DFT results

Q: What does PBE0-D3(BJ) give for the gas-phase reaction InMe2(iPr) → InHMe2 + propene?
A: The magnitude of the imaginary frequency at the transition state is 915 cm⁻¹, the breaking C-H bond length in the transition state is 1.647 angstrom, the breaking In-C bond length in the transition state is 2.399 angstrom and the R<sub>TS</sub>(In-H) for bond formation is 1.882 angstrom.

Q: What does optB88-vdW//rev-vdW-DF2 give for the conversion of adsorbed NH<sub>3</sub> and adsorbed oxygen into adsorbed NH<sub>2</sub> and adsorbed OH on Ni(111) (remark: not checked against measurements)?
A: The surface reaction energy ΔE, each adsorbate in its own cell is 0.25 eV.

Task: estimate the PBE0-D3(BJ)//ωB97X-D3(BJ) result for gaseous RuF3(OH) (name: trifluoro(hydroxo)ruthenium) (remark: a ground state's spin is unsure).
Answer: singlet energy relative to the quintet (without ZPE) 0.44 eV and triplet energy relative to the quintet (without ZPE) 0.39 eV

Task: estimate the PBEsol on r2SCAN geometries result for Ge_Ni at the (110) APB in NiAl (Pm-3m, No. 221) (shift vector 1/2[1-11], laterally offset from the ideal fault structure) (remark: not checked against measurements).
Answer: segregation energy at the site closest to the fault plane (negative = bound) -0.696 eV

Task: estimate the r²SCAN result for hcp Ru(0001) roughened by 0.75 monolayer of its own atoms on random lattice sites (sample-averaged (N = 2), 101 Å² surface area per cell) (remark: not checked against measurements).
Answer: fraction of reflected electrons with conserved in-plane wavevector 0.26 and interband reflection probability of electrons 0.57

Task: estimate the r2SCAN ΔSCF result for an added Ti atom (bonded to 5 O at 1.92 to 2.14 Å and 1 N at 2.00 Å; 2.1 Å into the amorphous HfO2 from the electrode's outer plane) at Ti on Hf's site (2.1 Å into the amorphous HfO2 from the electrode's outer plane) in a stack of HfO<sub>2</sub>/SiO<sub>2</sub> (both amorphous) between (001)-oriented TiN electrodes with O added at an areal density of 1.7 nm⁻² (remark: atoms' shifts narrowly missed their lab check; one small model of the interface; includes a wider rearrangement of the stack; a final state screened by an electron from the metal, up to 1 eV under the poorly screened one).
Answer: Ti 2p3/2 BE (vs. E<sub>F</sub>, calibrated to one measured line) 455.98 eV and Ti 2p XPS chemical shift from the mean line of the electrode interior in the defect-free stack 0.86 eV

Q: What does LC-ωPBE-D3(BJ)/SMD//B3LYP-D4 give for the aqueous cleavage of the Si-H bond of Si(BH3⁻)(SiH3)(OH)-H (a cluster model of silicon with boron) by OH⁻ (3 additional explicit H₂O, etchant at 1 mol L⁻¹, associative reaction path) (remark: this method missed its lab check; the change with temperature is unreliable; continuum solvation is poor at so high a charge)?
A: The log10(k<sub>Eyring</sub>/s⁻¹) per bond at 80 °C with 1 mol/L etchant is -1.3.

Q: What does r²SCAN give for fluorine interstitial impurity at the Σ3 (111)[1-10] symmetric tilt grain boundary of CsCl-type IrAl (1 solute atom per 0.62 nm²) (remark: not checked against measurements)?
A: The segregation energy at the most stable site, relative to an interstitial site in bulk IrAl (negative = favourable) is -3.06 eV.

Q: What does rev-vdW-DF2 give for SiH<sub>2</sub>I<sub>2</sub> on Ni-terminated δ-Ni<sub>2</sub>Si(100), indexed with b < a < c (remark: an adsorbate has partly split; some starts fell apart, so it may be short-lived)?
A: The vibrational zero-point energy change accompanying adsorption is -0.03 eV, the net adsorbate charge (Bader partitioning of the electron density) is -0.06 e, the ΔΦ upon adsorption (1 adsorbate per 1.05 nm²) is -0.31 eV and the harmonic ν<sub>max</sub> of the adsorbate is 2121 cm⁻¹.

Task: estimate the ωB97M-V//ωB97X-D3(BJ) result for the gas-phase dissociation In(CH2tBu)Cl2⁺ → InCl2⁺ + CH2tBu (remark: not checked against measurements; the ion is at best metastable).
Answer: E<sub>diss</sub> at 0 K 1.63 eV

Task: estimate the B2GP-PLYP-D3(BJ)//ωB97X-D3(BJ) result for gaseous Ir(CNMe) (name: (methyl isocyanide)iridium) (remark: not checked against measurements; includes a large, rough spin-orbit shift).
Answer: vertical electron affinity (VEA) 0.51 eV, adiabatic electron affinity E<sub>ea</sub> 1.16 eV and first VDE of the corresponding monoanion 1.37 eV

Q: What does r2SCAN + T-matrix and Boltzmann transport give for the Ni interstitial (Ni<sub>i</sub>) in 3C-SiC (F-43m, No. 216) (neutral, defect concentration 1 × 10²⁰ cm⁻³) (remark: this method missed its lab check)?
A: The average inverse phonon lifetime due to defects at 2 THz is 0.53 ns⁻¹, the average inverse phonon lifetime due to defects at 3 THz is 4.9 ns⁻¹, the average inverse phonon lifetime due to defects at 4 THz is 59 ns⁻¹, the average inverse phonon lifetime due to defects at 6 THz is 130 ns⁻¹, the average inverse phonon lifetime due to defects at 8 THz is 57 ns⁻¹ and the average inverse phonon lifetime due to defects at 12 THz is 48 ns⁻¹.

Task: estimate the r2SCAN+rVV10//rev-vdW-DF2 result for adsorbed CH<sub>3</sub>NC(CH<sub>3</sub>)NCHO on Cu(111) (remark: the same calculation in rev-vdW-DF2 missed its lab check).
Answer: formation energy w.r.t. CH<sub>4</sub>(g) + NH<sub>3</sub>(g) + H<sub>2</sub>O(g) + H<sub>2</sub>(g) 4.77 eV

Task: estimate the harmonic transition-state theory on r2SCAN+rVV10//rev-vdW-DF2 result for the reaction SiClF3* → SiClF2* + F* on Si-terminated PtSi(011) (axes b < a < c) (remark: the same calculation in rev-vdW-DF2 missed its lab check on barriers).
Answer: log10(k<sub>f</sub>/s⁻¹) at 200 °C 2.3, log10(k<sub>f</sub>/s⁻¹) at 300 °C 4.0, log10(k<sub>f</sub>/s⁻¹) at 400 °C 5.2, log10 k<sub>b</sub> (s⁻¹ per site, unit coverages) at 300 °C -7.3 and log10 of the reactive uptake coefficient per gas-surface collision at T = 300 °C -9.2

Q: What does PBE0-D3(BJ) give for the gas-phase reaction SnH3(NMe2) → SnH4 + MeN=CH2?
A: The magnitude of the imaginary frequency at the transition state is 1010 cm⁻¹, the breaking C-H bond length in the transition state is 1.459 angstrom, the breaking Sn-N bond length in the transition state is 2.397 angstrom and the R<sub>TS</sub>(Sn-H) for bond formation is 1.941 angstrom.

Task: estimate the r2SCAN on HSE06 geometries result for a vacancy–F defect pair (v<sub>Si</sub>–F<sub>O</sub>) in α-quartz SiO<sub>2</sub> (charge -2, spin 1/2, about C1 symmetry, nucleus: Si with 4 O at 1.61 to 1.62 Å, 4.23 Å from the atom with the most spin) (remark: HSE06, which gave the structure, may spread the hole too far).
Answer: Voronoi spin population of the atom 0.002 electrons